Simulation summary

Task: estimate the transition-state theory on optB88-vdW//r2SCAN+rVV10 result for dichlorodimethylsilane adsorbed on amorphous SiO2 surface bearing 4.1 OH groups per nm² (1.45 nm² surface unit cell, gas-phase pressure of 10 Pa) (remark: not checked against measurements; one patch of a glass that a learned potential made; the slab has a lower form).
Answer: log10 of the equilibrium fractional coverage of the molecular (non-dissociated) precursor state at 250 °C, ignoring its reactions -3.5